First-principles data

With a dielectric-dependent hybrid+SOC, we obtain for the β-In0.25Al0.75GaO3–β-Ga2O3 heterointerface, (010) orientation, at the in-plane lattice constant of β-Al0.75Ga1.25O3 a ΔE_c (second layer relative to the first layer) of -0.516 eV, a theoretical band gap of the first layer of 5.644 eV and a theoretical band gap of the second layer of 5.204 eV.
Calculations on the InP–In0.9375Al0.0625As0.25P0.75 heterointerface, (110) orientation, at the in-plane lattice constant of InP with HSE06+SOC yield a ΔE_c (second layer relative to the first layer) of -0.020 eV, a ΔE_v (first layer relative to the second layer) of -0.132 eV, a theoretical band gap of the first layer of 1.384 eV and a theoretical band gap of the second layer of 1.232 eV.
Calculations on In0.75Ga0.25As/AlSb on GaSb(110) with HSE06+SOC yield a ΔE_c (second layer relative to the first layer) of 1.481 eV, a ΔE_v (first layer relative to the second layer) of -0.166 eV, a theoretical band gap of the first layer of 0.118 eV and a theoretical band gap of the second layer of 1.433 eV.
With a dielectric-dependent hybrid+SOC, we obtain for the β-Al0.5In0.25Ga1.25O3–β-Al0.75In0.5Ga0.75O3 heterointerface, (−201) orientation, at the in-plane lattice constant of β-Al0.75In0.5Ga0.75O3 a ΔE_c (second layer relative to the first layer) of 0.026 eV, a theoretical band gap of the first layer of 5.001 eV and a theoretical band gap of the second layer of 4.957 eV.